Calculations on an In atom (bonded to 4 O at 2.05 to 2.07 Å; 3.0 Å from the defect's centre; 5.4 Å into the amorphous InGa3Zn2O8 from the other interface) at an O vacancy with added 2 H (charge +4; 6.2 Å into the amorphous InGa3Zn2O8 from the interface) in a stack of amorphous HfO2 on amorphous InGa3Zn2O8 with hybrid DFT (HSE06) (remark: one small model of the interface; includes a wider rearrangement of the stack; atoms move off their sites; the passivant doesn't stay bonded at the defect) yield an intrinsic-atomic-orbital (IAO) charge of In (ground state) of 1.23 e.